{"compound": "scheelite-type LuVO4", "space_group": "I41/a", "method": "DFT (r2SCAN)", "Bader partial charge averaged over Lu sites [e]": 2.30, "Bader partial charge averaged over V sites [e]": 2.31, "Bader partial charge averaged over O sites [e]": -1.15}
{"compound": "RbSrVBr6", "space_group": "P-31c", "method": "r²SCAN+U+rVV10", "Bader partial charge averaged over Rb sites [e]": 0.86, "Bader partial charge averaged over Sr sites [e]": 1.60, "Bader partial charge averaged over V sites [e]": 1.67, "Bader partial charge averaged over Br sites [e]": -0.69}
{"compound": "Ba-Mg-In-Sn compound Ba₂Mg₄In₃Sn", "space_group": "No. 115", "method": "DFT (r2SCAN)", "Bader partial charge averaged over Ba sites [e]": 1.20, "Bader partial charge averaged over Mg sites [e]": 1.29, "Bader partial charge averaged over In sites [e]": -1.98, "Bader partial charge averaged over Sn sites [e]": -1.61}
{"compound": "lead europium bismuth oxide (Pb₄Eu₃BiO₁₄)", "space_group": "No. 166", "method": "DFT (r2SCAN)", "Bader partial charge averaged over Pb sites [e]": 2.14, "Bader partial charge averaged over Eu sites [e]": 2.12, "Bader partial charge averaged over Bi sites [e]": 2.00, "Bader partial charge averaged over O sites [e]": -1.21}
{"compound": "W-Ru compound WRu₃", "space_group": "No. 221", "method": "DFT (r2SCAN)", "Bader partial charge averaged over W sites [e]": 0.92, "Bader partial charge averaged over Ru sites [e]": -0.31}
{"compound": "barium lead telluride (BaPb₅Te₆)", "space_group": "No. 12", "method": "r²SCAN+rVV10", "Bader partial charge averaged over Ba sites [e]": 1.37, "Bader partial charge averaged over Pb sites [e]": 0.78, "Bader partial charge averaged over Te sites [e]": -0.88}
{"compound": "Ni2RhB", "space_group": "Cmcm", "method": "DFT (r2SCAN)", "Bader partial charge averaged over Ni sites [e]": 0.13, "Bader partial charge averaged over Rh sites [e]": -0.18, "Bader partial charge averaged over B sites [e]": -0.08}
{"compound": "ZnS₂O₇ (zinc disulfate)", "space_group": "No. 2", "method": "DFT (r2SCAN)", "Bader partial charge averaged over Zn sites [e]": 1.54, "Bader partial charge averaged over S sites [e]": 4.02, "Bader partial charge averaged over O sites [e]": -1.37}
{"compound": "La₆Ag₂CN", "space_group": "No. 14", "method": "DFT (r2SCAN)", "Bader partial charge averaged over La sites [e]": 1.27, "Bader partial charge averaged over Ag sites [e]": -1.88, "Bader partial charge averaged over C sites [e]": -2.04, "Bader partial charge averaged over N sites [e]": -1.84}
{"compound": "Tl2AuAsSe4", "space_group": "C2", "method": "r²SCAN+rVV10", "Bader partial charge averaged over Tl sites [e]": 0.58, "Bader partial charge averaged over Au sites [e]": 0.00, "Bader partial charge averaged over As sites [e]": 0.59, "Bader partial charge averaged over Se sites [e]": -0.44}
{"compound": "Cr-Ni compound CrNi₇", "space_group": "No. 225", "method": "DFT (r2SCAN)", "Bader partial charge averaged over Cr sites [e]": 0.80, "Bader partial charge averaged over Ni sites [e]": -0.11}
{"compound": "ullmannite-type NiSbSe", "method": "DFT (r2SCAN)", "Bader partial charge averaged over Ni sites [e]": 0.08, "Bader partial charge averaged over Sb sites [e]": 0.52, "Bader partial charge averaged over Se sites [e]": -0.60}
{"compound": "strontium ruthenium silicide (SrRuSi)", "space_group": "No. 129", "method": "DFT (r2SCAN)", "Bader partial charge averaged over Sr sites [e]": 1.28, "Bader partial charge averaged over Ru sites [e]": -1.08, "Bader partial charge averaged over Si sites [e]": -0.20}
{"compound": "Ni₃N (nickel nitride)", "space_group": "No. 182", "method": "DFT (r2SCAN)", "Bader partial charge averaged over Ni sites [e]": 0.38, "Bader partial charge averaged over N sites [e]": -1.15}
{"compound": "YGeSbO₅", "space_group": "No. 61", "method": "DFT (r2SCAN)", "Bader partial charge averaged over Y sites [e]": 2.30, "Bader partial charge averaged over Ge sites [e]": 2.46, "Bader partial charge averaged over Sb sites [e]": 1.99, "Bader partial charge averaged over O sites [e]": -1.35}
{"compound": "CsAcSeS", "space_group": "No. 160", "method": "r²SCAN+rVV10", "Bader partial charge averaged over Cs sites [e]": 0.78, "Bader partial charge averaged over Ac sites [e]": 2.04, "Bader partial charge averaged over Se sites [e]": -1.39, "Bader partial charge averaged over S sites [e]": -1.43}
{"compound": "barium gadolinium iodide (BaGdI₄)", "space_group": "No. 15", "method": "r²SCAN+rVV10", "Bader partial charge averaged over Ba sites [e]": 1.51, "Bader partial charge averaged over Gd sites [e]": 1.41, "Bader partial charge averaged over I sites [e]": -0.73}
{"compound": "Ni2Au3Zn4", "space_group": "C2/m", "method": "DFT (r2SCAN)", "Bader partial charge averaged over Ni sites [e]": 0.02, "Bader partial charge averaged over Au sites [e]": -0.65, "Bader partial charge averaged over Zn sites [e]": 0.48}
{"compound": "MnFe14Ga", "space_group": "Cmmm", "method": "DFT (r2SCAN)", "Bader partial charge averaged over Mn sites [e]": 0.27, "Bader partial charge averaged over Fe sites [e]": -0.01, "Bader partial charge averaged over Ga sites [e]": -0.14}
{"compound": "Ba-Ag-Sn-Bi compound Ba₂Ag₃SnBi₄", "space_group": "No. 115", "method": "r²SCAN+rVV10", "Bader partial charge averaged over Ba sites [e]": 1.33, "Bader partial charge averaged over Ag sites [e]": -0.28, "Bader partial charge averaged over Sn sites [e]": -0.05, "Bader partial charge averaged over Bi sites [e]": -0.44}
{"compound": "Pd13P2", "space_group": "P-1", "method": "DFT (r2SCAN)", "Bader partial charge averaged over Pd sites [e]": -0.06, "Bader partial charge averaged over P sites [e]": 0.36}
{"compound": "K3LaP2S8", "space_group": "P21/c", "method": "r²SCAN+rVV10", "Bader partial charge averaged over K sites [e]": 0.85, "Bader partial charge averaged over La sites [e]": 1.93, "Bader partial charge averaged over P sites [e]": 1.65, "Bader partial charge averaged over S sites [e]": -0.97}
{"compound": "NaSn₂SbCl₈", "space_group": "No. 10", "method": "r²SCAN+rVV10", "Bader partial charge averaged over Na sites [e]": 0.89, "Bader partial charge averaged over Sn sites [e]": 1.36, "Bader partial charge averaged over Sb sites [e]": 1.71, "Bader partial charge averaged over Cl sites [e]": -0.67}
{"compound": "V-Mo-Cr compound V₆Mo₃Cr", "space_group": "No. 11", "method": "DFT (r2SCAN)", "Bader partial charge averaged over V sites [e]": 0.47, "Bader partial charge averaged over Mo sites [e]": -0.79, "Bader partial charge averaged over Cr sites [e]": -0.42}
{"compound": "V-Ag compound V₃Ag", "space_group": "No. 65", "method": "DFT (r2SCAN)", "Bader partial charge averaged over V sites [e]": 0.18, "Bader partial charge averaged over Ag sites [e]": -0.55}
{"compound": "AuAlS2", "space_group": "Cc", "method": "DFT (r2SCAN)", "Bader partial charge averaged over Au sites [e]": 0.12, "Bader partial charge averaged over Al sites [e]": 2.34, "Bader partial charge averaged over S sites [e]": -1.23}
{"compound": "copper aluminum selenide (CuAl₂Se₄)", "space_group": "No. 111", "method": "DFT (r2SCAN)", "Bader partial charge averaged over Cu sites [e]": 0.51, "Bader partial charge averaged over Al sites [e]": 2.21, "Bader partial charge averaged over Se sites [e]": -1.23}
{"compound": "scandium iridium boride (Sc₃Ir₅B₂)", "space_group": "No. 127", "method": "DFT (r2SCAN)", "Bader partial charge averaged over Sc sites [e]": 1.66, "Bader partial charge averaged over Ir sites [e]": -1.04, "Bader partial charge averaged over B sites [e]": 0.11}
{"compound": "Rh-Pt-Zn compound RhPtZn", "space_group": "No. 6", "method": "DFT (r2SCAN)", "Bader partial charge averaged over Rh sites [e]": -0.16, "Bader partial charge averaged over Pt sites [e]": -0.42, "Bader partial charge averaged over Zn sites [e]": 0.58}
{"compound": "YCd4O(BO3)3", "space_group": "Cm", "method": "DFT (r2SCAN)", "Bader partial charge averaged over Y sites [e]": 2.28, "Bader partial charge averaged over Cd sites [e]": 1.37, "Bader partial charge averaged over B sites [e]": 2.40, "Bader partial charge averaged over O sites [e]": -1.50}
{"compound": "C₄H₇NO₂S", "space_group": "No. 19", "method": "r²SCAN+rVV10", "Bader partial charge averaged over C sites [e]": 0.53, "Bader partial charge averaged over H sites [e]": 0.22, "Bader partial charge averaged over O sites [e]": -1.28, "Bader partial charge averaged over N sites [e]": -1.12, "Bader partial charge averaged over S sites [e]": 0.05}
{"compound": "K2(OH)Br", "space_group": "P21/m", "method": "DFT (r2SCAN)", "Bader partial charge averaged over K sites [e]": 0.84, "Bader partial charge averaged over O sites [e]": -1.34, "Bader partial charge averaged over H sites [e]": 0.50, "Bader partial charge averaged over Br sites [e]": -0.83}